diffusion of Ti along the coincidence interface between Ir(111) and N-terminated TiN(111), 16:13 lattice match, 13.9° rotation, strains of 0.8% and 0.8% in TiN; r2SCAN meta-GGA (remark: this method missed its lab check; an idealized interface); activation energy for migration of the Ti interstitial or interstitialcy along [1̄01]: 2.36 eV; activation energy for migration of the Ti interstitial or interstitialcy along [12̄1]: 2.36 eV